DFT results

Within PET-OMat-S (machine-learned potential), monoclinic SnGeSiN4 (P21/m) is found to have a shear modulus (Hill average) of 70.28 GPa, a Young's modulus (Hill average) of 184.6 GPa, a Poisson's ratio (Hill average) of 0.313, a Vickers hardness (empirical estimate) of 10.61 GPa, a longitudinal speed of sound in a polycrystal of 7.259 km/s and a transverse speed of sound in a polycrystal of 3.786 km/s.

Within PBEsol, monoclinic LiAgSe (P21) (remark: doubtful) is found to have a shear modulus (Hill average) of 12.00 GPa, a Young's modulus (Hill average) of 33.24 GPa, a Poisson's ratio (Hill average) of 0.385, a longitudinal speed of sound in a polycrystal of 3.298 km/s, a transverse speed of sound in a polycrystal of 1.429 km/s and an elastic Debye temperature of 182.5 K.